## RbScHBP2O9 [P-1, #2]
r2SCAN meta-GGA results
self-trapped hole (STH) level above Ev: 3.33 eV
hole self-trapping energy: 0.848 eV

## Mg2TeO5 [C2/c, #15]
r²SCAN+rVV10 results
modulus of rigidity: 75 GPa
E-modulus: 193 GPa

## MgGaGeN3 [Cc, #9]
r2SCAN meta-GGA results
K0: 173 GPa

## Ca8Mn15NiSb16 [Cm]
r²SCAN+rVV10 results
cell volume per atom: 25.6 Å^3/atom

## (201)-oriented Pd5Al2Si surface [Pbam, #55]
r2SCAN meta-GGA results
work function φ: 4.88 eV

## Cu2ZnSiTe2Se2 [C2, #5]
r²SCAN+rVV10 results
flatness of the minimum-surface-energy crystal shape: 1.1
surface area fraction of the dominant form on the equilibrium crystal shape: 24 %

## K6Si2O7 [P21/c]
a fit to the RPA's screening (on r²SCAN's bands) results
range-separation parameter: 1.36 Å⁻¹

## antiperovskite Sc3InB [Pm-3m, #221]
r2SCAN meta-GGA results
net magnetic moment μ: 0.00 Bohr magnetons per atom

## (104)-oriented KCd2Sb2 surface [I4/mmm, #139]
r²SCAN+rVV10 results
surface energy γ: 0.35 J/m2

## GeSi2Se6 [C2/c]
HSE06 hybrid DFT results
theoretical minimum direct band gap: 2.08 eV

## BaCuSi2O6 [I4/mmm], neutral O vacancy, O-rich
r2SCAN meta-GGA results
E_form: 4.83 eV

## Ca3Ni2Al9 [Immm, #71]
r²SCAN+rVV10 results
cell volume per atom: 18.5 Å^3/atom

## SrGe7N10 [Pc, #7]
r2SCAN meta-GGA results
D_calc: 4.88 g/cm³
formation energy with respect to competing phases: 35 meV per atom
cohesive energy Ec: 4.53 eV per atom

## Cs3Tl2I7 [I4/mmm, #139]
r2SCAN meta-GGA results
net magnetic moment μ: 0.00 Bohr magnetons per atom

## RhCu3 [I4/mmm, #139]
r2SCAN meta-GGA results
K0: 187 GPa

## Ca3Ni2Ga9 [Immm]
r2SCAN meta-GGA results
D_calc: 5.81 g/cm³
formation energy with respect to competing phases: 60 meV per atom
cohesive energy Ec: 3.41 eV per atom
DOS at the Fermi level: 0.35 per eV per atom